According to r²SCAN, Ag8In3Sn (space group R3m) (+2% uniaxial strain along [0001]) has an average transverse strain of -0.596 %.